Computed values

crystal & symmetry & system & method & ΔE$_{sub}$ [eV] \\
\hline
Ba$_2$OFAt & C2/m & sodium atom occupying a barium lattice site (Na$_{Ba}$) (5-fold site), 1 in 12 & r²SCAN+rVV10 & 4.3 \\